Crystal & Symmetry & Theory & G$_{VRH}$ [GPa] & Modulus of elasticity (Hill average) [GPa] & Highest Γ-point phonon frequency of the simulation cell [cm⁻¹] & Alloy formation enthalpy from the P42/mnm parent compounds MgBi$_2$O$_6$ and MgSb$_2$O$_6$ [meV per atom] & ν$_H$ & Isotropic aggregate V$_P$ [km/s] \\
\hline
BiMg$_2$Sb$_3$O$_{12}$ & Cmm2 & SevenNet-l3i5 (machine-learned potential) & 78.00 & 198.1 & 705.5 & 6.668 & 0.270 & 6.303 \\